Compound, Case, Theory, Remark, Result
gaseous PdCp(OH), name: (cyclopentadienyl)(hydroxo)palladium, G0W0@ωB97X-D3(BJ)//ωB97X-D3(BJ), not checked against measurements; a ground state's spin is unsure, "binding energy of the occupied level numbered 19 from the HOMO, degenerate sets counted once 18.5 eV; binding energy of the occupied level numbered 20 from the HOMO, degenerate sets counted once 23.0 eV; binding energy of the occupied level numbered 21 from the HOMO, degenerate sets counted once 27.4 eV; binding energy of the occupied level numbered 22 from the HOMO, degenerate sets counted once 27.6 eV; binding energy of the occupied level numbered 23 from the HOMO, degenerate sets counted once 28.0 eV; binding energy of the occupied level numbered 24 from the HOMO, degenerate sets counted once 28.7 eV"
gaseous SeO2Br, name: bromodioxoselenium, G0W0@ωB97X-D3(BJ)//ωB97X-D3(BJ), not checked against measurements, "binding energy of the occupied level numbered 19 from the HOMO, degenerate sets counted once 30.9 eV; binding energy of the occupied level numbered 20 from the HOMO, degenerate sets counted once 32.8 eV"